bare (100) face of TiN, Mo(CO)6 adsorbed on a full inhibitor layer of (dimethylamino)dimethyl(octyl)silane (bound by SiMe2(nOct)(NMe2) → SiC12H28N* + ½ H2; 1.1 per nm²), 1.78 nm² cell | transition-state theory on optB88-vdW//r²SCAN+rVV10 (remark: not checked against measurements; with estimated vibrations) | k_B T² d ln k_des/dT for molecular desorption at 250 °C 1.01 eV | 150 °C rate constant for desorption as the intact molecule, as log10(k/s⁻¹) 6.8 | 250 °C rate constant for desorption as the intact molecule, as log10(k/s⁻¹) 9.1 | 350 °C rate constant for desorption as the intact molecule, as log10(k/s⁻¹) 10.7
m-HfO₂(1̄11) with surface hydroxyls present as bridging OH (2.3 nm⁻²) and terminal OH (2.3 nm⁻²), reaction Ru(dmbd)(CO)3 → RuC9H10O3* (in which the surface's O-H bond parts; Ru(dmbd)(CO)3 = tricarbonyl(2,3-dimethylbutadiene)ruthenium), 1.31 nm² cell | optB88-vdW//r²SCAN+rVV10 (remark: not checked against measurements) | adsorbed-product state energy with respect to the isolated reactants -0.87 eV
bare W(110), reaction MoOCl4 → MoOCl3* + Cl* at a full inhibitor layer of aniline (bound by aniline → C6H6N* + ½ H2; 2.7 per nm²), less one molecule per cell,, 1.48 nm² cell, gas at 10 Pa | transition-state theory on rev-vdW-DF2//r²SCAN+rVV10 (remark: not checked against measurements; from a constrained structure, not a true saddle; with estimated vibrations) | decadic logarithm of the reverse reaction rate constant, k in s⁻¹, at 400 °C 9.5
amorphous SiO₂ slab terminated by 4.1 F per nm², methoxo(methyl)bis(methylcyclopentadienyl)hafnium adsorbed, 1.45 nm² cell | r²SCAN+rVV10 (remark: one patch of a glass that a learned potential made; the adsorbed molecule has a nearly broken bond; the slab has a lower form) | nearest-neighbor distance from the molecule's O to surface Si 1.71 Å | nearest-neighbor distance from the molecule's Hf to surface F 2.20 Å | maximum Hf-O bond strain in the molecule on adsorption 20 % | net Bader charge on the adsorbed molecule 0.03 e
clean Ru(0001), reaction [C5H6O2]H* + Hf(OtBu)4 → [C5H6O2]Hf(OtBu)3* + tBuOH (Hf(OtBu)4 = tetrakis(tert-butoxo)hafnium) at a full inhibitor layer of acetylacetone (enol) (bound by Hacac → C5H7O2* + ½ H2; 2.5 per nm²), 1.57 nm² cell, gas at 10 Pa | transition-state theory on r²SCAN+rVV10 (remark: not checked against measurements; with estimated vibrations) | log10 k_des (k_des in s⁻¹) for the gaseous product at 250 °C 7.6 | log10 of the reaction probability per impingement at T = 250 °C -7.5